[DFT-HSE06] rhombohedral Zr3O [R-3c, no. 167], (11-20)-plane biaxial strain: +1%: density of states within about 0.2 eV of the Fermi energy = 0.261 states/eV per atom, strain energy per atom = 2.700 meV per atom, mean in-plane stress σ_∥ (positive = tensile) = 2.362 GPa